First-principles data

We ran HSE06 (relaxed in HSE06) on self-trapped holes (a peroxide at charge +2) in amorphous InGaZnO4 (cooled at 3 K/ps) (Fermi level at the conduction band minimum, against the perfect film) (remark: a learned potential made the glass; not checked against measurements, and a related check on crystals missed) and found that its standard deviation over sites at the top of the valence band of the formation energy (charge +2) is 0.32 eV and its standard deviation over sites at the top of the valence band of the formation energy (charge +1) is 0.10 eV.